Computed values

Calculations on Al0.75Sc0.25N (wurtzite), Y content 8.33% of cation sites ((0001) layer biaxially strained by -1%, one Al32Sc12Y4N48 quasirandom cell, no configurational averaging) with r2SCAN (remark: not checked against measurements) yield a static permittivity perpendicular to c (at fixed strain) of 9.64 and a static permittivity along c (at fixed strain) of 12.71.
Calculations on a free-standing (001) slab of polar orthorhombic (Pca21) Hf0.5Zr0.5O2 with 6 cation layers (polar axis c, Hf and Zr in alternate planes, 1×2 cell, with 2 × (OH⁻ added on the positive face and H⁺ added on the negative face), doped with 2 La for Hf and 1 O vacancy per 53 Å² cell, dopants in the outermost cation layer at the polarization's negative face) with r2SCAN+rVV10 (remark: not checked against measurements; sensitive to the arrangement of H) yield a change on doping in the vacuum-level step (polarization's positive face minus polarization's negative face) of 0.34 eV.
Calculations on an ordered monolayer of the amine C8H19N (R-NH2 → RNH2*, R = octyl) on bare (100) surface of TiN (3.74 × 10¹⁴ molecules/cm², 1 per cell) with BEEF-vdW on rev-vdW-DF2 geometries (remark: not checked against measurements) yield a reaction energy per molecule (from the uncoated surface and the gas, negative if favourable) of -0.85 eV and a work function of the uncoated surface of 3.15 eV.
With rev-vdW-DF2//r2SCAN+rVV10, we obtain for an inhibitor layer of butylamine (bound by BuNH2 + OH* → C4H10N* + H2O) on amorphous HfO2 with 6.7 OH/nm² (1.19 nm² supercell) (remark: r2SCAN+rVV10 missed its lab check on layers' densities and losses; one patch of a glass that a learned potential made; the full layer is unfavourable at 200 °C and 100 Pa) a reaction energy per added molecule (from 3.3 to 4.2 per nm²) of 0.41 eV and a reaction energy per added molecule (from 4.2 to 5 per nm²) of 1.07 eV.
With LAK on r2SCAN geometries, we obtain for Si (Fd-3m) doped with 1.56 at.% substitutional Tl (7.7×10²⁰ cm⁻³) (periodic neutral impurities, r2SCAN lattice of the undoped host, spin-orbit coupling neglected) (remark: the same calculation in HSE06 missed its lab check) an optical effective mass (undoped host with as many holes in rigid bands) of 0.380 m_e and a unscreened plasma energy (undoped host with as many holes in rigid bands) of 1.68 eV.
With r2SCAN ΔSCF, we obtain for an O atom (neighbours In at 2.12 Å (which has 5 O), In at 2.15 Å (5 O), In at 2.20 Å (5 O), In at 2.27 Å (6 O)) in In-Ga-O in the amorphous phase (In:Ga at. ratio 3:1) (defect-free, melt-quenched sample 4) (remark: not checked against measurements; a learned potential made the glass) a core-level O 1s binding-energy shift (relative to its element's mean in the defect-free film) of 0.29 eV.
With HSE06 on r2SCAN+rVV10 geometries, we obtain for tetragonal (P42/nmc) HfO2 with Ti on 18.8% of the cation sites (stress-free, one quasi-random Hf26Ti6O64 cell) (remark: not checked against measurements; the tetragonal cell is distorted, and is tetragonal only on average) a highest filled level relative to the polar Pca21 phase's (aligned at the anions) of -0.11 eV and a lowest empty level relative to the polar Pca21 phase's (aligned at the anions) of 0.26 eV.
With ωB97M-V/SMD//B3LYP-D4, we obtain for the Sn–O bond-breaking step in the wet etching of SnO2 (modeled by the Sn(OH)3-OSn(OH)3 cluster) by CH3COOH(aq) (3 additional explicit waters, etchant concentration 1 mol/L, via initial coordination of the entering group to the metal) (remark: this method missed its lab check; the change with temperature is unreliable; the metal has fewer neighbors than in many solids, so may react far more easily than its film; the metal may hold too few waters; ωB97M-V's barriers on metals are below measured ones; forms with a further bridge, which can be much lower, were left out) a Gibbs energy barrier at 80 °C (largest rise from the reactants or any minimum reached first) of 50.0 kJ/mol and a log10 of the Eyring rate per bond in s⁻¹ (80 °C, 1 mol/L of etchant) of 5.5.
Calculations on an O atom (neighbours In at 2.08 Å (which has 6 O), In at 2.15 Å (5 O), In at 2.16 Å (5 O), In at 2.26 Å (6 O)) in amorphous In2O3 (a-In2O3) (defect-free quenched configuration #1, spectral broadening 1 eV, measured ZnO peak used as the energy calibration standard) with r2SCAN with a full core hole (remark: not checked against measurements; a learned potential made the glass) yield a peak cross-section of the O K-edge absorption (1st of 2 peaks) of 1.01 Mb and a peak cross-section of the O K-edge absorption (2nd of 2 peaks) of 1.03 Mb.
Calculations on Pca2₁ HfO2 with Lu on 6.25% and Nb on 6.25% of the cation sites (0 GPa, one Hf28Lu2Nb2O64 quasirandom supercell, spatially uniform +P to −P switching, cross-plane oxygen motion through Pbcm) with HSE06 on r2SCAN+rVV10 geometries (remark: not checked against measurements) yield a switching barrier of 188.3 meV per formula unit.
With B2GP-PLYP-D3(BJ)//ωB97X-D3(BJ), we obtain for ion-pair production in the gas phase (e + Al(CF3)Cl2 → AlCl2⁺ + CF3⁻ + e) (remark: not checked against measurements) a thermochemical threshold energy at 0 K of 9.34 eV.
With PBEsol ΔSCF on HSE06 geometries, we obtain for an O atom (bonded to 4 Ga at 1.82 to 2.18 Å; 2.3 Å into the β-Ga2O3 from the interface) in a stack of a-SiO2/β-Ga2O3(010) (remark: atoms' shifts narrowly missed their lab check; one small model of the interface) a core-level O 1s binding-energy shift (relative to the mean line inside the β-Ga2O3) of 0.11 eV, an initial-state part of the O 1s shift (relative to the mean line inside the β-Ga2O3) of 0.15 eV and a final-state (screening) part of the O 1s shift (relative to the mean line inside the β-Ga2O3) of -0.04 eV.